Computed values

Compound; Method; Remark; Result
VRh on a H-terminated diamond(111) substrate; r2SCAN with HSE06 band edges; this method failed its lab check; "ΦBn 3.85 eV; ΦBp 1.45 eV"
MgB₂(0001) [P6/mmm] deposited on ZnGeN₂(100) [Pna2₁]; r2SCAN+rVV10; this method failed a lab check: work of separation; work per unit area to separate the interface into two free surfaces 2.77 J m⁻²